With r²SCAN, we obtain for ordered AgAlSe$_{0.5}$S$_{1.5}$ (space group C2) an aa component of the lattice thermal conductivity tensor at 300 K (BTE with r2SCAN force constants) of 0.91 W/mK, a b-axis κ$_{l}$ at T = 300 K obtained by solving the BTE with the r²SCAN functional of 0.84 W/mK, a c-axis κ$_{lat}$ at 300 K from first-principles Boltzmann transport (r²SCAN) of 0.95 W/mK, a MFP below which phonons contribute 50% of κ$_{lat}$ at 300 K (r²SCAN, BTE) of 6.8 nm, an average LTC at 300 K excluding isotope scattering, from r2SCAN Boltzmann transport calculations of 0.88 W/mK and a four-phonon scattering rate of heat-carrying phonons normalized to their total rate at 300 K (Boltzmann equation, r2SCAN functional) of 25.2 %. With r²SCAN+U, we obtain for RaCuCdF$_{7}$ (space group P2$_{1}$/c) (remark: the magnetic order is undecided) a max. atomic moment of 1.22 μ_B, a saturation magnetization of 0.16 T and a lowest energy among non-FM spin configurations, referenced to FM of 0.0 meV per magnetic atom. Calculations on Fe$_{4}$Ni$_{5}$ (space group I4/mmm) with phonons alone in PBEsol, with the spins held in order, at 300 K yield a ρ$_{ph}$(300 K) of 2.83 μΩ cm and an electronic mean free path ℓ (300 K, phonon scattering only) of 48.6 nm. Calculations on Cu$_{2}$SiTeSe$_{2}$ (space group Imm2) with r²SCAN yield a theoretical density of 5.44 g/cm^3, an energy above the lowest-energy combination of other phases of 25 meV per atom and a cohesive energy of 3.57 eV per atom. With r²SCAN, we obtain for CdGa$_{4}$As$_{4}$S (space group R3m) a mean linear thermal expansion coefficient at 300 K within the full quasi-harmonic approximation (r2SCAN) of 6.3 ppm/K and a percentage of the positive CTE contribution offset by negative-Grüneisen modes at 300 K (r2SCAN) of 14 %. Calculations on MnPt$_{6}$Cu (space group Fm$\bar{3}$m) with r²SCAN yield a saturation magnetization of 0.00 T and a magnitude of the spin polarisation of the Fermi-level density of states of 0.00 %. With r²SCAN, we obtain for a (10$\bar{1}$1) slab of LaRh$_{6}$Ge$_{4}$ (space group P$\bar{6}$m2) a surface energy σ of 1.73 J/m2. With Meep, on PBEsol, we obtain for Sc$_{5}$Rh (space group C2/m) (gap: HSE06) a reticle-induced offset in best focus between two pitches of 13.5 nm and a dense-line contrast of the mask of 93.0 %. With r²SCAN, we obtain for Sr2Cu3O5 (space group Cmmm) a volume of 13.2 Å³ per atom. With r²SCAN+rVV10, we obtain for Sn$_{2}$Si$_{2}$O$_{7}$ (space group P$\bar{1}$) an incompressibility of 105 GPa. Calculations on Cu$_{3}$In$_{2}$GaSe$_{6}$ (space group C2) with HSE yield a volume of 23.9 Å³ per atom. Calculations on BiInS$_{2}$ (space group R$\bar{3}$m) with r²SCAN+rVV10 yield a formation energy per atom of -0.42 eV per atom.